Q: What does linear response in r2SCAN give for SrPtAl3 (space group I4mm, No. 107)?
A: The electron-phonon coupling constant λ (r2SCAN) is 0.37.